Calculated properties

harmonic transition-state theory on rev-vdW-DF2 run on Cl–H bond scission of HCl* to Cl* + H* over the Al termination of NiAl(100) (remark: this method missed its lab check on barriers; probably too high; no saddle, as the path falls straight to the products; a reactant or product has no intact minimum) finished: log10 of the reverse rate constant in s⁻¹ at 300 °C, per site at unit coverages = -3.7
rev-vdW-DF2//r2SCAN+rVV10 run on amorphous SiO2 with 4.1 OH per nm², etch step (*O)2Si(OH)2 + HF(g) + HF(g) → (*O)2SiF(OH) + HF(g) + H2O(g) (HF replacing OH, with a second HF as the proton's relay), at a site where one Si atom starts bonded to O at 1.60, O at 1.63, O at 1.64, O at 1.64 Å, 1.45 nm² cell (remark: r2SCAN+rVV10 missed its lab check on barriers; a higher saddle may lie on the way; one patch of a glass that a learned potential made; one site of one small amorphous model; the surface is metastable, as it has a lower form) finished: barrier height measured from the adsorbed state = 0.81 eV, ETS relative to the separated reactants = -0.44 eV, Ea,rev (from the adsorbed products) = 0.50 eV, overall activation barrier including product desorption (maximum energy increase from any state to a subsequent one) = 1.12 eV
r²SCAN run on platinum solute at the Σ11[11̄0](113) symmetrical tilt grain boundary in face-centered cubic rhodium, one solute per 0.84 nm² of boundary area (remark: not checked against measurements) finished: surface binding energy of the solute relative to a substitutional site in bulk Rh, negative for binding, at the most stable site on either fracture surface = -0.34 eV
RPBE on r2SCAN geometries run on MoN [Pnma, No. 62], point defect Zn_N, chemical-potential range limited by precipitation of the pure elements or by vacancies forming spontaneously, without other compounds as competing phases (remark: not checked against measurements; the perfect host can distort, which makes this less sure) finished: heat of solution of bulk zinc at the Mo-rich limit = 4.24 eV, heat of solution of bulk zinc at the N-rich limit = 4.68 eV
r2SCAN+rVV10//rev-vdW-DF2 run on SiH₃CH₃* → SiH₂CH₃* + H* on the Si-terminated Mo₃Si(110) surface with 7.4 CH₃/nm² preadsorbed, supercell area of 1.35 nm² (remark: not checked against measurements; the layer rearranges into a higher form than its reference, and a lower one may exist; the layer rearranges into a lower form than its reference; the layer has a lower arrangement that the search missed) finished: reaction energy with each species adsorbed separately = -0.40 eV
transition-state theory on rev-vdW-DF2 with r2SCAN+rVV10's prefactor run on single Pt atom adsorbed on monolayer 1T-HfS₂ (remark: the same calculation in r2SCAN+rVV10 missed its lab check on barriers) finished: jump rate per path along the easiest diffusion direction at 25 °C = 1000 s⁻¹, jump rate per path along the easiest diffusion direction at 100 °C = 78000 s⁻¹, jump rate per path along the easiest diffusion direction at 250 °C = 1e+07 s⁻¹, jump rate per path along the easiest diffusion direction at 400 °C = 1.6e+08 s⁻¹
r2SCAN on r2SCAN+rVV10 geometries run on fluorinated monoclinic HfO2(001), with 7.6 bridging F per nm², surface Hf atom (bonded to 4 O and 2 F, and to N of the adsorbate; 0.9 Å below the adsorbate-free surface's top heavy atom) beside intact adsorbed SiMe2(NMe2)2, coverage 0.95 per nm² (remark: one of several forms of this termination; the surface is metastable, as it has a lower form) finished: Hf Bader charge (ground state) = 2.66 e, Q_Bader of Hf (final state, incl. core-hole charge) = 2.79 e
DD-PBE0 on HSE06 geometries run on wurtzite AlN [P63mc], Y on Al's site next to Zn on Al's site, charge 0, spin 1/2, about Cs symmetry, nucleus: Zn with 4 N at 1.97 to 2.07 Å, part of the defect, 2.07 Å from the atom with the most spin finished: ⁶⁷Zn electric quadrupole coupling e²qQ/h = 31.8 MHz, spin density integrated over the atom's Voronoi cell = 0.033 electrons
RPBE on r2SCAN+rVV10 geometries run on short-circuited NiAl(001)/wz-Ga₀.₆₇Sc₀.₃₃N(0001)/NiAl(001) heterostructure with each electrode terminated by its Ni plane, 8 cation layers thick, ordered alloy with zigzag minority-cation chains, CsCl-type NiAl strained to match the film, abrupt interfaces, single domain (remark: not checked against measurements) finished: normal component of the electric field within the film (negative if directed against the polarisation) = -2.2 MV/cm
PBEsol (partly with r2SCAN force constants) + T-matrix and Boltzmann transport run on Ge, point defect Na_Ge, q = -3, Na relaxed off-site to a vacancy–interstitial-like geometry, no electron–phonon scattering, defect density 1e20 cm⁻³ (remark: the same calculation in r2SCAN missed its lab check on dopants that give free carriers; from a small supercell, whose images affect the defect strongly; the host's gap nearly or wholly closes in this functional; rough, as an atom is too loosely held to be harmonic; sensitive to a small gap between the defect's levels) finished: lattice thermal conductivity κL at 200 K = 25.7 W/(m K), lattice thermal conductivity κL at 400 K = 16.1 W/(m K), lattice thermal conductivity κL at 600 K = 11.9 W/(m K)
DLPNO-CCSD(T)/CBS//B3LYP-D4 plus ωB97M-V/SMD solvation run on Si–O bond cleavage in Si(OH)₂F-OSiH₃ (a cluster model of SiO₂) by F⁻ in aqueous solution, associative path, 1 extra explicit water, 1 M etchant (remark: this method missed its lab check; with so few waters the barrier may be far off) finished: Gibbs free energy barrier at 25 °C (largest rise from the reactants or any preceding minimum) = 63.9 kJ mol⁻¹, log10 of the reaction rate per bond in 1/s from the Eyring equation at 25 °C with 1 M etchant = 1.6
r2SCAN-D4//ωB97X-D3(BJ) run on gas-phase reaction WOCl₃I + HI → WOCl₂I₂ + HCl (remark: the same calculation in ωB97M-V missed its lab check on activation energies) finished: ΔH‡ (298 K, singlet path, vs. separated reactants) = 41.3 kJ mol⁻¹